Computed values

[r²SCAN] PdNb2S5 (No. 12): reflectance (450 nm) = 35 %, reflectance (550 nm) = 34 %, reflectance (633 nm) = 31 %, reflectance (650 nm) = 31 %